Within DFT-PBE, wurtzite BP in P63mc (+0.5% biaxial strain in the (0001) plane) is found to have a minimum optical phonon frequency ω_min at the Γ point (imaginary modes negative) of 214.7 1/cm. CuCo in P-6m2 was studied in MACE-MPA-0 (machine-learned potential), where its minimum optical phonon frequency ω_min at the Γ point (imaginary modes negative) equals 109.6 1/cm. Within MACE-MPA-0 (machine-learned potential), Ag6MgO4 in P63mc is found to have a minimum optical phonon frequency ω_min at the Γ point (imaginary modes negative) of -59.70 1/cm. Co3Ni in P2/m, #10 was studied in MACE-MPA-0 (machine-learned potential), where its minimum optical phonon frequency ω_min at the Γ point (imaginary modes negative) equals 108.9 1/cm. β-GaSe in P63/mmc (at 1 GPa) was studied in PBE+D3(BJ), where its minimum optical phonon frequency ω_min at the Γ point (imaginary modes negative) equals 25.34 1/cm. Within DFT-PBE, zinc-blende GaN in F-43m (+2.25% uniaxial strain along [001]) is found to have a minimum optical phonon frequency ω_min at the Γ point (imaginary modes negative) of 504.5 1/cm, a direction-averaged optical dielectric constant of 6.210 and a n_avg (long-wavelength limit, mean over directions) of 2.492. Experiment gives unstrained GaN (zinc blende, F-43m) an electronic permittivity of 5.35 (single crystal, 300 K). Experiment gives unstrained GaN (zincblende, F-43m) a refractive index of 2.3 (at 1550 nm). Within MACE-MPA-0 (machine-learned potential), PdCo2B in Pnma, #62 is found to have a minimum optical phonon frequency ω_min at the Γ point (imaginary modes negative) of 61.34 1/cm. Within DFT-PBE, MgCd2ZnTe4 in I-4, #82 is found to have a minimum optical phonon frequency ω_min at the Γ point (imaginary modes negative) of 41.07 1/cm.